DFT results

When Mg2HfZr [P21/m] is calculated with r2SCAN, the number of electrons in occupied 5d states per Hf atom is 3.1, the barycentre of the filled part of the Hf 5d band referenced to the Fermi energy is -1.52 eV, the number of electrons in occupied 4d states per Zr atom is 3.2 and the barycentre of the filled part of the Zr 4d band referenced to the Fermi energy is -1.50 eV.

When Ca5P9 [Fdd2] is calculated with r2SCAN, the number of electrons in occupied 3p states per P atom is 4.0 and the barycentre of the filled part of the P 3p band referenced to the Fermi energy is -3.48 eV.

We ran r2SCAN+U on NpV2O6 [C2/m] and found that its number of electrons in occupied 6d states per Np atom is 1.3, its occupied Np 6d band center relative to the valence band maximum is -4.76 eV, its number of electrons in occupied 5f states per Np atom is 3.7, its occupied Np 5f band center relative to the valence band maximum is -1.49 eV, its number of electrons in occupied 3d states per V atom is 2.9 and its occupied V 3d band center relative to the valence band maximum is -3.69 eV.

We ran r2SCAN on Sr2Ni3ZnGe4 [P-4m2] and found that its number of electrons in occupied 4p states per Ge atom is 3.4 and its barycentre of the filled part of the Ge 4p band referenced to the Fermi energy is -2.86 eV.

When TlAgPuTe3 [Cmcm] is calculated with r2SCAN+rVV10, the number of electrons in occupied 6s states per Tl atom is 1.9, the occupied Tl 6s band center relative to the valence band maximum is -4.63 eV, the number of electrons in occupied 6p states per Tl atom is 1.1, the number of electrons in occupied 4d states per Ag atom is 9.8, the occupied Ag 4d band center relative to the valence band maximum is -4.13 eV and the number of electrons in occupied 6d states per Pu atom is 2.5.

We ran r2SCAN+rVV10 on C19H15N3O [P-1] and found that its number of electrons in occupied 2p states per C atom is 2.7, its occupied C 2p band center relative to the valence band maximum is -5.44 eV, its number of electrons in occupied 1s states per H atom is 0.7, its occupied H 1s band center relative to the valence band maximum is -5.86 eV, its number of electrons in occupied 2p states per O atom is 4.1 and its occupied O 2p band center relative to the valence band maximum is -4.90 eV.

When C14H12CuN6NiO2 [C2/c] is calculated with r2SCAN+rVV10, the number of electrons in occupied 3d states per Cu atom is 9.2, the occupied Cu 3d band center relative to the valence band maximum is -2.27 eV, the number of electrons in occupied 3d states per Ni atom is 8.6, the occupied Ni 3d band center relative to the valence band maximum is -1.61 eV, the number of electrons in occupied 2p states per C atom is 2.7 and the occupied C 2p band center relative to the valence band maximum is -4.80 eV.

We ran r2SCAN on Pd6ZnIn [P4/mmm] and found that its number of electrons in occupied 4d states per Pd atom is 9.4, its barycentre of the filled part of the Pd 4d band referenced to the Fermi energy is -2.53 eV, its number of electrons in occupied 3d states per Zn atom is 10, its barycentre of the filled part of the Zn 3d band referenced to the Fermi energy is -6.92 eV, its number of electrons in occupied 5s states per In atom is 1.1 and its barycentre of the filled part of the In 5s band referenced to the Fermi energy is -6.18 eV.